First-principles data

1. gaseous GaF2Cl: r2SCAN+rVV10 dimerization energy per dimer, negative if bound -1.84 eV
2. Si2N2O [Cmc21], P on Si's site next to interstitial H, charge +1, spin 1/2, about C1 symmetry, nucleus: N with 3 Si at 1.71 to 1.74 Å, 2.54 Å from the atom with the most spin: HSE06 (remark: this charge is never the stable one) ¹⁴N isotropic hyperfine coupling constant 6.26 MHz, axial part b of the ¹⁴N hyperfine interaction (A∥ = a_iso + 2b) 1.97 MHz, ¹⁴N NQCC -2.27 MHz, asymmetry parameter of the electric-field-gradient (EFG) tensor 0.12, net spin within the atom's Voronoi cell 0.031 electrons, N_s↑ − N_s↓ in the atom's PAW sphere 0.002 electrons
3. gaseous Rh(C5Me5), name: (pentamethylcyclopentadienyl)rhodium: ωB97X-D3(BJ) Rh–C distance (center to ligand) 2.237 angstrom
4. gas-phase reaction Ti(OEt)4 → Ti(OH)(OEt)3 + C2H4: PBE0-D3(BJ) imaginary frequency of the transition state (absolute value) 1829 cm⁻¹, transition-state C-H bond length (bond being broken) 1.327 angstrom, transition-state O-C bond length (bond being broken) 1.993 angstrom, TS O-H bond distance (bond being made) 1.344 angstrom
5. isolated neutral Ni–Os atom pair, lowest electronic state found, classical scattering, repulsive part of the potential, vs. center-of-mass energy: scalar-relativistic CCSD(T) (remark: not checked against measurements; less sure, as one determinant describes the pair poorly) momentum-transport cross section for collisions at 100 eV 4.08 Å²
6. scission of surface-bound Zn(C2H5)2 into surface-bound Zn(C2H5) and C2H5 on Cu(111): harmonic transition-state theory on RPBE//rev-vdW-DF2 (remark: it probably has a faster way to split; no saddle, as the path falls straight to the products; a reactant or product has no intact minimum) log10 of the backward rate constant in site⁻¹ s⁻¹ at 300 °C and unit coverages 8.1
7. polar Pca2₁ HfO2 with cation-site fractions of 6.25% Sc and 3.12% W, zero external stress, one Hf29Sc2WO64 SQS supercell, one domain, index 1 for the long axis and 3 for the polar axis, pointing along P relative to fluorite: GGA-PBEsol (remark: not checked against measurements) elastic tensor component C11 371 GPa, elastic tensor component C22 388 GPa, elastic tensor component C33 381 GPa, elastic tensor component C23 127 GPa, elastic tensor component C13 110 GPa, elastic tensor component C12 143 GPa
8. gallium(III) arsenide (GaAs) [F-43m, no. 216], relaxed [100] tensile loading at a fixed hydrostatic pressure of 8 GPa, with the pressurized crystal as the stress and strain reference: r²SCAN dilatation at 15% applied strain in tension 5.5 %, dilatation at 17.5% applied strain in tension 6.7 %, dilatation at 20% applied strain in tension 8.0 %, dilatation at 22.5% applied strain in tension 9.1 %, dilatation at 25% applied strain in tension 9.9 %
9. NH3-mediated Si–O bond scission in the SiO2 model cluster Si(OH)F2-OSiH3 in water, 3 added explicit waters, c(etchant) = 1 mol/L, along the associative path: DLPNO-CCSD(T)/CBS//B3LYP-D4 plus ωB97M-V/SMD solvation (remark: this method missed its lab check; the change with temperature is unreliable) log10 of the per-bond transition state theory rate in s⁻¹ at 80 °C in 1 M etchant -0.4
10. fcc Rh(111)/hcp Re(0001)/fcc Rh(111) junction with 4 atomic layers of Re, bottom layer first, strain ≤ 1.7%, close-packed directions parallel, both leads aligned: r²SCAN (remark: an idealized interface; a lower structure may exist) interface distance d_int between Re and the top Rh 2.14 angstrom, closest Re–Rh contact distance between the Re and the overlying Rh 2.65 angstrom
11. wurtzite aluminum nitride [P6_3mc, no. 186], Al-site Ni (Ni_{Al}): r²SCAN net atomic charge of Ni from Bader analysis, defect charge state +2 1.21 e, net atomic charge of Ni from Bader analysis, defect charge state +1 1.21 e, net atomic charge of Ni from Bader analysis, defect charge state 0 1.19 e, net atomic charge of Ni from Bader analysis, defect charge state -1 1.02 e, net atomic charge of Ni from Bader analysis, defect charge state -2 0.54 e
12. Σ15 (5-12)[11-2] symmetric tilt grain boundary in fcc Al: GGA-PBEsol (remark: the same calculation in r2SCAN missed its lab check) grain boundary energy 0.528 J/m^2
13. gas-phase reaction HfCl2(OH)2 → HfCl2(OH) + OH: ωB97M(2)//PBE0-D3(BJ) (remark: not checked against measurements) bond-breaking enthalpy at 298 K 550.4 kJ mol⁻¹
14. β-Si3N4(0001) surface with 6.0 NH2 and 6.0 NH groups per nm², etch step (*N)2(*NH)SiF + H2O(g) → (*N)(*NH)SiF(OH) + *NH (H2O breaking the Si-N back bond (to *N)), lateral cell area of 1.50 nm²: r2SCAN+rVV10 Si-O distance of the newly formed bond in the product 1.67 angstrom, N-H distance of the newly formed bond in the product 1.02 angstrom
15. gaseous RhCp(NMe3), name: (cyclopentadienyl)(trimethylamine)rhodium: ωB97M-V//ωB97X-D3(BJ) ground-state spin multiplicity (2S + 1) 3
16. CCHCHCHCHC on CsCl-type RuSi(110) terminated by both Ru and Si: r2SCAN+rVV10//rev-vdW-DF2 (remark: the same calculation in rev-vdW-DF2 missed its lab check) formation energy (reference species: CH4(g), H2(g)) 8.42 eV
17. 4H-silicon carbide, Si-vacancy pair (Si_{C}–V_{C}), 4H polytype, charge +1, spin 1/2, on the quasi-cubic site of C and the quasi-cubic site of C, about C1 symmetry, nucleus: Si with 3 C at 1.84 to 1.88 Å, with the most spin: r2SCAN on HSE06 geometries (remark: the isotropic part lacks core polarization) isotropic hyperfine constant a(²⁹Si) -154 MHz, axial component b of the ²⁹Si hyperfine tensor (A∥ = a + 2b) -25.1 MHz
18. wurtzite zinc(II) oxide, O-site C (C_{O}), charge +1, spin 3/2, about C3v symmetry, nucleus: O with 4 Zn at 1.94 to 1.99 Å, 3.22 Å from the atom with the most spin, mean of 3 alike: PBEsol on HSE06 geometries (remark: this charge is never the stable one) isotropic ¹⁷O HFCC -3.79 MHz, ¹⁷O axial hyperfine parameter b with A∥ = a + 2b -3.09 MHz, ¹⁷O NQCC -0.48 MHz, net spin within the atom's Voronoi cell 0.052 electrons
19. pristine Mo(110), MoOCl4 adsorbed on a full inhibitor layer of acetylacetone (enol) (bound by Hacac → C5H7O2* + ½ H2; 3.3 per nm²), less one molecule per cell,, lateral cell area: 1.54 nm²: transition-state theory on optB88-vdW//r2SCAN+rVV10 (remark: not checked against measurements; with estimated vibrations) Arrhenius E_des for intact molecular desorption at 400 °C 3.45 eV, log10 k_des (k_des in s⁻¹) for desorption of the intact molecule at 250 °C -15.7, log10 k_des (k_des in s⁻¹) for desorption of the intact molecule at 400 °C -8.2, log10 k_des (k_des in s⁻¹) for desorption of the intact molecule at 550 °C -3.6
20. Ca-Pt-In compound Ca2Pt2In [C2/c, no. 15], structure optimized with r2SCAN, axes chosen so that a > c > b: r2SCAN + Boltzmann transport with a constant relaxation time (remark: this method missed its lab check on Hall coefficients for a constant mean free path; the mean Hall coefficient's sign depends on the scattering that is assumed) direction-averaged initial slope dρ_H/dB of the ordinary Hall resistivity at 295 K (negative if electron-like) -3.82 ×10⁻¹⁰ m³/C
21. amorphous In-Zn oxide (In:Zn = 1:1), O atom (neighbours Zn at 1.92 Å (which has 4 O), In at 2.15 Å (5 O), In at 2.39 Å (6 O), In at 2.41 Å (6 O)), defect-free, quenched sample 4: LAK ΔSCF on r2SCAN geometries (remark: not checked against measurements; a learned potential made the glass) XPS chemical shift ΔE_b of the O 1s level relative to its mean in the defect-free film -0.36 eV
22. copper dialuminide (CuAl2) [I4/mcm, no. 140]: RPBE on rescaled r2SCAN geometries (remark: not checked against measurements) bulk ballistic conductance per unit area along [100] at 300 K 0.943 ×10¹⁵ S/m²
23. Cl-atom loss on electron ionization of gaseous CClBr3 (products: CBr3⁺ + Cl + 2 e⁻): CCSD(T)//ωB97X-D3(BJ) 0 K thermochemical limit for the reaction 10.72 eV
24. wurtzite gallium(III) nitride, Si-N pair (Si_{Ga}–N_{i}), charge 0, atom: N with 1 N at 1.44 Å, 1 Si at 1.66 Å and 1 Ga at 1.86 Å, part of the defect: PBEsol ΔSCF on r2SCAN geometries (remark: such values missed their lab check) N 1s binding energy shift with respect to the pristine bulk -0.22 eV